Calculated properties

r2SCAN ΔSCF on r2SCAN+rVV10 geometries predicts that a surface Hf atom (bonded to 6 O, and to Cl of the adsorbate; 3.1 Å below the adsorbate-free surface's top heavy atom) beside intact adsorbed SnCl4 on amorphous HfO2 with 6.7 OH per nm² (coverage 0.84 per nm²) (remark: its lab check passed, but had no case like this; one small patch, and a learned potential made the glass; less sure for a transition metal in a compound) has a Hf 4f7/2 binding energy shift relative to the substrate peak of 0.57 eV, an initial-state part of BE(Hf 4f7/2) − BE(substrate Hf 4f7/2) of 0.53 eV and a final-state term of ΔE$_{B}$(Hf 4f7/2) relative to the substrate peak of 0.04 eV.